DFT results

Calculations on an ordered monolayer of the sulfonic acid C8H18O3S (R-SO3H → RSO3* + ½ H2, R = octyl) on bare Ir(111) substrate (surface density 4.49 molecules per nm², 2 in each cell) with r²SCAN+rVV10 on rev-vdW-DF2 geometries (remark: not checked against measurements) yield a work function of the uncoated surface of 5.64 eV.